Calculated properties

Ni3CuAl4 in #166, +2% biaxial strain in the (0001) plane by rVV10 -> N(E) within ~0.2 eV of EF 0.355 states/eV per atom, elastic strain energy 9.472 meV atom⁻¹
ThCr2Si2-type BaPd2As2, on the lattice of BaCu2As2 by DFT-PBE -> nearest-neighbor distance averaged over all atoms 2.704 Å, mean Pd-site bond distance (CN = 4) 2.531 Å
Mg6S5Se in #156, -1% biaxial strain in the (10-10) plane by PBE0@PBE -> theoretical electronic band gap 4.47 eV
BC2N in #25, +3% uniaxial strain along [010] by DFT-PBE -> mean atomic volume 6.1 Å³/atom
Y2In3BN6 in #8 by DFT (LDA) (remark: doubtful: it includes the strain energy of another functional's geometry) -> formation energy per atom -0.87 eV atom⁻¹
VWSi4 in Cmmm by MACE-MPA-0 (machine-learned potential) -> formation energy per atom -0.40 eV atom⁻¹
LaP3O8 in #8 by TPSS (remark: doubtful: it includes the strain energy of another functional's geometry) -> formation energy per atom -2.14 eV atom⁻¹
BaFeSnTe4 in #82 by DFT-PBE -> formation energy per atom -0.46 eV atom⁻¹